DFT results

Q: What does r2SCAN+rVV10 give for the reaction O-Mo(NtBu)2(NMe2)* + H → O-Mo(NtBu)2* + HNMe2 (ligand's removal by a hydrogen atom; following O-H* + Mo(NtBu)2(NMe2)2 → O-Mo(NtBu)2(NMe2)* + HNMe2; the grafted Mo is bonded to one O of the surface) on low-cristobalite SiO2(101) with 4.9 single silanol groups per square nanometre (1.63 nm² cell) (remark: not checked against measurements)?
A: The TS energy vs. separated reactants is -0.68 eV, the reverse barrier height with respect to the products in their adsorbed state is 1.44 eV and the maximum uphill energy along the full pathway through desorption, from any state to any later one is 1.45 eV.

Task: estimate the optB88-vdW//r2SCAN+rVV10 result for the reaction Hf(NEtMe)4 → Hf(NEtMe)3* + NEtMe* (Hf(NEtMe)4 = tetrakis(ethylmethylamido)hafnium) at a full inhibitor layer of ethanol (bound by EtOH → C2H5O* + ½ H2; 6.7 per nm²), less one molecule per cell, on bare W(110) surface (1.48 nm² cell) (remark: not checked against measurements; a higher saddle may lie on the way; from a constrained structure, not a true saddle; the reference layer relaxed to a lower form).
Answer: apparent activation energy relative to the separated reactants 2.74 eV, transition-state energy relative to the adsorbed state 3.80 eV and E_TS(inhibited) − E_TS(uninhibited), each at its best site 5.42 eV

Q: What does r2SCAN+rVV10 give for the reaction N-H* + MoO2Cl2 → N-MoO2Cl* + HCl at a full inhibitor layer of benzotriazole (bound by benzotriazole + NH2* → C6H4N3* + NH3; 3.4 per nm²), less one molecule per cell, on NH2/NH-terminated amorphous Si3N4 (4.3 NH2/nm², 4.3 NH/nm²) (1.16 nm² cell) (remark: not checked against measurements; its edge-sharing tetrahedra may be unusually reactive; one patch of a glass that a learned potential made; the slab has a lower form)?
A: The apparent activation energy relative to the separated reactants is 0.40 eV, the transition-state energy relative to the adsorbed state is 1.61 eV, the reaction energy from the separated reactants to the adsorbed products is 0.20 eV and the ΔE_r for non-interacting reactants going to non-interacting products is 0.03 eV.

Q: What does rev-vdW-DF2//r2SCAN+rVV10 give for the reaction Mo(CO)6 → Mo(CO)5* + CO at a full inhibitor layer of butanoic acid (bound by nPrCOOH + OH* → C4H7O2* + H2O; 4.5 per nm²) on amorphous Al2O3 with 7.2×10¹⁴ OH/cm² (1.11 nm² cell) (remark: not checked against measurements; a surface atom is drawn up, over an unknown barrier; from a constrained structure, not a true saddle; one patch of a glass that a learned potential made; the slab has a lower form)?
A: The apparent activation energy relative to the separated reactants is 4.77 eV and the transition-state energy relative to the adsorbed state is 5.18 eV.

Q: What does r2SCAN+rVV10 give for the reaction [C5H6O2]H* + HfCp(NMe2)3 → [C5H6O2]Hf(C5H5)(NMe2)2* + HNMe2 (HfCp(NMe2)3 = (cyclopentadienyl)tris(dimethylamido)hafnium) at a full inhibitor layer of acetylacetone (enol) (bound by Hacac → C5H7O2* + ½ H2; 2.5 per nm²), less one molecule per cell, on bare Ru(0001) surface (1.57 nm² cell) (remark: not checked against measurements)?
A: The apparent activation energy relative to the separated reactants is -0.93 eV, the transition-state energy relative to the adsorbed state is 0.28 eV, the reaction energy from the separated reactants to the adsorbed products is -1.31 eV and the ΔE_r for non-interacting reactants going to non-interacting products is -0.96 eV.